{"formula": "LaY2LuO6", "sg": "P3m1", "xc": "WC", "calculated energy gap [eV]": 3.9}
{"formula": "Ga6InP7", "sg": "R3m, #160", "xc": "PET-OMAD-S (machine-learned potential)", "remark": "without LO-TO splitting", "highest phonon wavenumber at q = 0 (without LO–TO splitting) [cm-1]": 375}
{"formula": "GeSiC2", "sg": "P-4m2", "xc": "DFT (PBEsol)", "volume [Å³/atom]": 11}
{"formula": "Co3LaPd2", "sg": "Cmmm, #65", "case": "-3% strain applied along the [010] axis", "xc": "DFT (PBEsol)", "wavenumber of the lowest-lying optical phonon at the Brillouin zone centre (negative if imaginary) [cm-1]": 70.05}
{"formula": "Si3Sn", "sg": "P-3m1, #164", "xc": "DFT (r2SCAN)", "length of lattice vector a [Å]": 4.026, "unit-cell parameter c [Å]": 13.38, "ρ [g/cm^3]": 3.591, "mean nearest-neighbor separation [Å]": 2.420, "shortest Sn–X distance (X in the first shell) [Å]": 2.527, "largest Sn–ligand distance in the first coordination shell [Å]": 2.609}
{"formula": "FOP", "sg": "Pna2_1, #33", "xc": "GW (G0W0@PBEsol)", "calculated energy gap [eV]": 6.2}
{"formula": "MgLaSn", "sg": "P4/nmm", "xc": "hybrid DFT (HSE06)", "D(E) averaged from about 0.2 eV below to about 0.2 eV above EF [states/eV per atom]": 0.664}
{"formula": "orthorhombic CaGeO3 perovskite", "case": "biaxial ε∥ = -0.75%, (100) plane", "xc": "DFT (PBEsol)", "remark": "without LO-TO splitting", "highest phonon wavenumber at q = 0 (without LO–TO splitting) [cm-1]": 761}
{"formula": "CoGe2IrLa", "sg": "I-4m2, #119", "xc": "DFT (PBEsol)", "volume [Å³/atom]": 18}
{"formula": "S5SeSn3", "sg": "P31m, #157", "case": "(0001)-plane biaxial strain: +1.5%, cell clamped out of plane", "xc": "HSE06+D3(BJ)", "calculated energy gap [eV]": 1.9}
{"formula": "AsBi2PSc4", "sg": "P2/m, #10", "xc": "DFT (r2SCAN)", "length of lattice vector a [Å]": 6.891, "unit-cell parameter b [Å]": 3.976, "unit-cell parameter c [Å]": 7.122, "ρ [g/cm^3]": 6.326, "mean nearest-neighbor separation [Å]": 2.780, "β (conventional cell) [°]": 108.8}
{"formula": "CdCsCuSe2", "sg": "Cmme, #67", "xc": "TASK", "calculated energy gap [eV]": 3.0}
{"formula": "Ba2O5Tl2", "sg": "Ima2, #46", "case": "biaxial ε∥ = -1.2%, (001) plane", "xc": "DFT (r2SCAN)", "largest Ba–ligand distance in the first coordination shell [Å]": 2.972, "strain component in the direction normal to (001) [%]": 1.293}
{"formula": "AuO4Sb", "sg": "I-4, #82", "xc": "DFT (PBEsol)", "ε(0)": 8}
{"formula": "Cu2AsTe", "sg": "P-6m2", "xc": "SCAN", "calculated energy gap [eV]": 0.0}
{"formula": "Nb3Ta4V", "sg": "P4/mmm, #123", "xc": "DFT (PBEsol)", "wavenumber of the lowest-lying optical phonon at the Brillouin zone centre (negative if imaginary) [cm-1]": 39.71, "phonon contribution to the basal-plane electrical resistivity at 300 K [μΩ cm]": 19.76, "300 K lattice-scattering resistivity along c [μΩ cm]": 24.57, "electron-phonon coupling strength λ": 1.129, "electron mean free path (EMFP) at 300 K [nm]": 2.509}